Formula & System & Functional & Remark & Result \\
\hline
one Mg atom on free-standing pristine monolayer h-BN & - & HSE06+rVV10 on r2SCAN+rVV10 geometries & not checked against measurements & Eb for penetration through the sheet, from the landing site 6.97 eV \\
AlN (wurtzite), Sr content 8.33% and Ge content 8.33% of cation sites & zero external stress, random alloy modelled by one Al40Sr4Ge4N48 SQS, no domain walls & DFT-LDA & the same calculation in r2SCAN+rVV10 missed its lab check & piezoelectric charge constant d33 6.3 pm/V; piezoelectric charge constant d31 -2.6 pm/V; piezoelectric charge constant d15 -4.8 pm/V; thin-film piezoelectric coefficient d33,f along c, substrate-clamped 4.51 pm/V \\